DFT results

When the transition state of the gas-phase ligand exchange Ni(CH2CHCH2)Cp + SiF4 → NiCpF + SiF3CH2CHCH2 (spin multiplicity 1, reaction step 1/2) is calculated with ωB97X-D3(BJ) (remark: spin-contaminated), the Ni-C distance (bond that the reaction breaks) is 2.01 Å, the Ni-C Mayer bond order (bond that the reaction breaks) is 1.42, the Si-F distance (bond that the reaction breaks) is 1.70 Å, the Si-F Mayer bond order (bond that the reaction breaks) is 0.84, the Ni-F distance (bond that the reaction forms) is 2.26 Å and the Ni-F Mayer bond order (bond that the reaction forms) is 0.17.

When the product complex of the gas-phase ligand exchange Ni(CH2CHCH2)Cp + SiCl(CH3)3 → NiCpCl + Si(CH2CHCH2)(CH3)3 (singlet) is calculated with ωB97X-D3(BJ), the Ni-C distance (bond that the reaction breaks) is 2.03 Å, the Ni-C Mayer bond order (bond that the reaction breaks) is 1.17, the Si-Cl distance (bond that the reaction breaks) is 4.09 Å, the Si-Cl Mayer bond order (bond that the reaction breaks) is 0.00, the Ni-Cl distance (bond that the reaction forms) is 2.17 Å and the Ni-Cl Mayer bond order (bond that the reaction forms) is 0.85.